| formula | space group | theory | result |
|---|---|---|---|
| RbNaInI6 | P1 | r2SCAN+rVV10 | enthalpy of formation -1.0 eV atom⁻¹ |
| Mg₃IrCu₂In₃ | P6̄2m | DFT (r2SCAN) | hyperbolic bandwidth 0.00 eV; mean interband ε″ (800–2500 nm) 62 |
| SrCu₉Ge₄ | I4/mcm | DFT (r2SCAN) | principal component of the electric field gradient at the strontium site -1.12 ×10²¹ V/m²; Sr quadrupolar asymmetry parameter ηQ 0.00; absolute value of eQV_zz/h at the strontium nucleus 8.24 MHz; maximum strontium nuclear quadrupole resonance (NQR) frequency 1.37 MHz; principal component of the electric field gradient at the germanium site 6.07 ×10²¹ V/m²; Ge quadrupolar asymmetry parameter ηQ 0.79 |
| Ni₂RhZn₄ | I4/mmm | DFT (r2SCAN) | nickel 3d occupation number per atom 9.1; Ni 3d-band center vs. EF (occupied states) -1.72 eV; rhodium 4d occupation number per atom 8.8; Rh 4d-band center vs. EF (occupied states) -2.79 eV; zinc 3d occupation number per atom 10; Zn 3d-band center vs. EF (occupied states) -7.33 eV |